Simulation summary

crystal, space group, case, functional, N(E) within ~0.2 eV of EF [states/eV per atom], spin polarization near EF [%], highest spin moment of any atom [μ_B]
Mn4FePtNi4, "P4/m, tetragonal", "(1 1 0) surface, thickness t = 9.4 Å", DFT-HSE06, 0.191, 8.12, 4.302